DFT results

Formula, System, Method, Remark, Result
interstitial O near the interface of SiO2 on Si0.75Ge0.25(110) strained to Si, "0.3 Å into the Si0.75Ge0.25 from interface 1, bonded to 2 Si at charge 0, bonded to 2 Si at charge -2", HISS, one site in one model; a metastable level in HSE06; its rebonding leaves an atom further out short of a bond; the same calculation in HSE06 missed its lab check, (-1/-2) charge transition level above the VBM of Si0.75Ge0.25 1.16 eV
a Si vacancy near the interface of HfO2/SiO2 on Si0.75Ge0.25(001) strained to Si, "3.1 Å into the Si0.75Ge0.25 from interface 1, the upper (001) face of Si0.75Ge0.25 against SiO2", HSE, one site in one model; a metastable level; a nearby site is lower; a lower state of another sort isn't counted; this method missed its lab check, (0/-1) charge transition level above the VBM of Si0.75Ge0.25 0.34 eV
Si vacancy near the pseudomorphic Si/Si0.75Ge0.25(001) interface, "d = 2.0 Å into Si from interface 1, 4 bonded Si neighbours", r²SCAN, one site in one model; one charge is only metastable; a nearby site is lower; a lower state of another sort isn't counted; the same calculation in HSE06 missed its lab check, (+2/+1) charge transition level above the VBM of Si0.75Ge0.25 -0.27 eV; (+1/0) charge transition level above the VBM of Si0.75Ge0.25 -0.17 eV; (-1/-2) charge transition level above the VBM of Si0.75Ge0.25 0.55 eV